compound & symmetry & functional & enthalpy of mixing ΔH_mix from the I-4 end members GaVSe4 and AlVSe4 [meV atom⁻¹] \\
\hline
ordered Al0.5Ga0.5VSe4 & C2 & GGA-PBEsol & -0.165 \\